Compound  Symmetry  Method  Enthalpy of mixing ΔH_mix from the P21/m end members MoO3 and WO3 [meV per atom]
monoclinic molybdenum tungsten oxide (Mo3WO12)  Cm  r2SCAN+rVV10  2.228